DFT results

vacuum-separated ZrO2 (111) slab containing 5 cation planes and constructed from the non-centrosymmetric orthorhombic structure (space group Pca2_1), polar axis c, with 4 H2O taken up on each face per 46 Å² cell | one-shot HSE06 on r2SCAN+rVV10 orbitals and geometries (remark: not checked against measurements; some molecules are loosely bound and turn easily; sensitive to the arrangement of H; the k-mesh can miss a band edge) | ionization energy of the negative polar surface 6.53 eV | electron affinity E_vac − EC on the side with negative bound polarization charge 2.06 eV